Calculated properties

mBEEF run on NiAs-type AlP [P63/mmc], Sb substituting for P, 1 in 18 (remark: doubtful: it includes the strain energy of another functional's geometry) finished: substitution energy = 1.6 eV
HSE06 run on LaFeCoB2 [I-4m2], (100) surface, 7.3 Å film (remark: doubtful: it includes the strain energy of another functional's geometry) finished: surface energy = 2.5 J/m²
TM run on NbRh [#123] finished: calculated band gap = 0.0 eV [observed: band gap 0 eV (L1_0, a metal, no gap)]
HSE03 run on Sr4Ag [#87] finished: calculated band gap = 0.0 eV
r2SCAN run on Ta3AlC2 MAX phase, Mo substitutional on Ta (3-fold site), 1-in-24 replacement finished: substitution energy = 0.9 eV
PBEsol run on Ga2SSeTe [#9] (remark: without LO-TO splitting) finished: highest zone-center phonon frequency = 380 cm⁻¹
HSE06 run on (100) CaY3Zr2N6 surface [#12], 7.1-Å-thick slab (remark: doubtful: it includes the strain energy of another functional's geometry) finished: surface energy = 1.4 J/m²
rSCAN run on Cr2Co [#139] finished: density of states within about 0.4 eV of the Fermi level = 0.854 states/eV per atom
r2SCAN run on MgBiS2Br, (100)-oriented film, ~13 Å thick, indexed on the ordered crystal's axes, outermost Bi replaced by In finished: ionization potential = 5.5 eV
rVV10 run on HfZrVS6 [#146], neutral vacant Hf site, calculated in a cell of 36 atoms (remark: doubtful: the average over energy may be far from the value at the Fermi level itself, and can even change the other way) finished: density of states within about 0.4 eV of the Fermi level = 0.244 states/eV per atom
SOGGA run on Cu3SbTe4 [I-42m], (100) surface, 15.1 Å film finished: work function = 4.9 eV
HISS run on (001) Ba2MgO3 surface [#15], 18.7-Å-thick slab finished: calculated band gap = 4.4 eV
MACE-MPA-0 (machine-learned potential) run on InBr2 [#52], Ga substitutional on In (4-fold site), 1-in-16 replacement finished: substitution energy = -0.2 eV
r2SCAN run on NiCu3 [R-3m], Au substituting for Cu (site 3 of 4), 4.17% Au (remark: doubtful: differences from other cells or methods may come from unequal k-meshes, smearings or other settings) finished: density of states within about 0.4 eV of the Fermi level = 0.607 states/eV per atom
PET-OMat-S (machine-learned potential) run on TiZnIn2 [#123] finished: shear modulus (Hill average) = 40.21 GPa, Young's modulus (Hill average) = 103.2 GPa, elastic constant C11 = 130.5 GPa, elastic constant C12 = 52.20 GPa, elastic constant C13 = 54.17 GPa, elastic constant C33 = 131.5 GPa
PBEsol run on Zr2PdNiCu2Ga2 [#115], Al substitutional on Ga, 1-in-8 replacement finished: substitution energy = -0.2 eV